Calculated properties

According to DFT (PBEsol), a (11-20) slab of LaHg2 intermetallic in P6/mmm, No. 191 (7.5 Å film) has a density of states within about 0.2 eV of the Fermi level of 0.899 states/eV per atom.
According to DFT (PBE), a (111) slab of L12 PdCu3 (4.3 Å film) has a calculated band gap of 0.00 eV. In experiments on bulk PdCu3 (Fm-3m), the band gap is 0 eV (a metal, no gap).
According to rev-vdW-DF2, a neutral Ge vacancy in GeSb2SeTe3 in R3m, No. 160 (28-atom cell) has a mean outward shift of the defect site's first shell of neighbours of -0.047 Å and a largest shift of a host atom of 0.211 Å.
According to DFT (PBE), a (11-20) slab of sodium neodymium sulfide NaNdS2 in R-3m, No. 166 (4.1 Å film) has an electron affinity of 3.88 eV.